First-principles data

- tetragonal Sr2ScSbO6 (I4/m, #87), (110)-plane biaxial strain: -0.8%: PBEsol energy relative to the unstrained cell 1.790 meV/atom, mean in-plane stress, positive in tension -2.819 GPa
- hexagonal MoNiAl (P-6m2, #187): PBEsol elastic constant C12 178.0 GPa, elastic constant C13 157.0 GPa, elastic constant C33 234.1 GPa, elastic constant C44 68.97 GPa, largest spin moment on one atom 0.141 μB, Poisson's ratio (Hill average) 0.366
- tetragonal Ba2IrO4 (I4/mmm, #139), uniaxially strained by -1.5% along [110]: optB88-vdW volume 15.8 Å³/atom
- rhombohedral NaLiCo2O4 (R-3m, #166), 1/1 superlattice: PBEsol+U volume 8.5 Å³/atom
- Sc5AlN6 (P2/m): LAK (remark: doubtful: it includes the strain energy of another functional's geometry) formation energy -1.91 eV/atom
- Cd2Zn2Se3Te (C2): PBE0 calculated band gap 2.33 eV
- rhombohedral CsYSTe (R3m, #160): PBEsol lowest optical phonon at the zone centre (negative if imaginary) 55.99 cm⁻¹, mean electronic relative permittivity 6.407, long-wavelength refractive index (mean over directions) 2.531, birefringence (extraordinary less ordinary index) -0.329
- BaSrCaF6 (Imm2): r2SCAN lattice constant a 4.117 Å, lattice constant b 5.858 Å, lattice constant c 12.23 Å, density 4.267 g/cm³, mean distance to the nearest neighbour 2.438 Å
- SiGeO4 (P1), +0.5% biaxial strain in the (100) plane: r2SCAN volume 13.1 Å³/atom
- W6Pb2GeP3 (Cmm2): r2SCAN formation energy 0.23 eV/atom
- tetragonal Rb2SnCl4Br2 (I4/mmm, #139): PBEsol static dielectric constant 8.9
- rhombohedral NaBiSe2 (R-3m, #166): BEEF-vdW volume 27.9 Å³/atom
- orthorhombic TaRuPtPd (Pmmm, #47): PBEsol bulk modulus 283 GPa
- AgIn3As2Se2 (P-4m2): PBEsol bulk modulus 55 GPa
- tetragonal BaSrLi (I4mm, #107): PBEsol (remark: without LO-TO splitting) highest zone-center phonon frequency 232 cm-1
- trigonal GeTe2 (P-3m1, #164), at the lattice parameters of SiTe2: r2SCAN+rVV10 lowest optical phonon at the zone centre (negative if imaginary) 77.00 cm⁻¹
- monoclinic Sn2O3 (C2/m, #12): HSE06+D3(BJ) lowest optical phonon at the zone centre (negative if imaginary) 73.63 cm⁻¹
- hexagonal Al2C (P63/mmc, #194): LDA volume 12.6 Å³/atom
- rhombohedral Sc2PbZrO6 (R3, #146): SevenNet-0 (machine-learned potential) formation energy -2.98 eV/atom
- monoclinic As2SeSBr2 (Pm, #6): SCAN (remark: doubtful: it includes the strain energy of another functional's geometry) energy of mixing from AsSeBr and AsSBr in the P21/m structure 1.917 meV/atom
- rhombohedral NaSbN2 (R-3m, #166): PBEsol elastic constant C33 164.2 GPa, elastic constant C44 42.54 GPa, Poisson's ratio (Hill average) 0.220, longitudinal speed of sound in a polycrystal 6.072 km/s, transverse speed of sound in a polycrystal 3.639 km/s, elastic Debye temperature 515.4 K
- trigonal GaAl3N2As2 (P3m1, #156): PBEsol (remark: without LO-TO splitting) highest zone-center phonon frequency 664 cm-1
- tetragonal BaAl2GaSi (I4mm, #107): LDA (remark: doubtful: it includes the strain energy of another functional's geometry) energy of mixing from BaGa3Si and BaAl3Si in the I4mm structure -21.80 meV/atom
- Tl2HgSiSe4 (I-42m), at 1 GPa: HISS+SOC calculated band gap 1.28 eV
- triclinic Mg5HgS2Se2Te2 (P1, #1): r2SCAN+D4+SOC calculated band gap 1.83 eV
- cubic Nb3Te (Pm-3n, #223): HSE12s+SOC volume 17.9 Å³/atom
- rhombohedral Al2PbBr6 (R3, #146): rSCAN calculated smallest direct gap 2.926 eV
- Ca4Au4BiSb3 (P-43m), on the lattice of Sr4Au4BiSb3: r2SCAN density of states within about 0.4 eV of the Fermi level 0.099 states/eV per atom
- triclinic TaTiW8 (P-1, #2): PBEsol formation energy -0.08 eV/atom
- tetragonal Zr5Li (P4/mmm, #123): r2SCAN density of states within about 0.2 eV of the Fermi level 1.099 states/eV per atom, Drude plasma energy (mean over directions) 3.949 eV, Drude plasma energy (in the basal plane) 4.418 eV, resistivity times mean free path, ρλ (mean over directions) 11.95 10⁻¹⁶ Ω m², resistivity times mean free path, ρλ (in the basal plane) 9.299 10⁻¹⁶ Ω m², resistivity times mean free path, ρλ (along c) 27.74 10⁻¹⁶ Ω m²
- rock-salt HfN (Fm-3m, #225), uniaxially strained by -0.8% along [111]: r2SCAN lattice constant a 4.521 Å, density 13.84 g/cm³, mean distance to the nearest neighbour 2.261 Å, shortest distance from Hf to its first shell of neighbours 2.261 Å, longest distance from Hf to its first shell of neighbours 2.261 Å, mean transverse strain 0.252 %; vs experiment: unstrained HfN (NaCl type, Fm-3m): a = 4.51 Å (powder, 302 K, X-ray diffraction), density = 13.8 g/cm³ (X-ray density)
- cubic AgSF6 (Fm-3m, #225): LDA density of states within about 0.2 eV of the Fermi level 0.141 states/eV per atom, shear modulus (Hill average) 13.01 GPa, Young's modulus (Hill average) 36.59 GPa, elastic constant C11 144.0 GPa, elastic constant C12 25.00 GPa, elastic constant C44 0.99 GPa